Computed values

r2SCAN meta-GGA gives tetragonal HfTiSnO₆ in P4₂nm a rms displacement at 298 K (O, c) of 0.066 Å and a rms displacement at 298 K (O, perpendicular to c) of 0.076 Å.